DFT results

formula & space group & functional & mean atomic volume [Å^3/atom] \\
\hline
InPN2O & Cm & PBEsol & 13.2 \\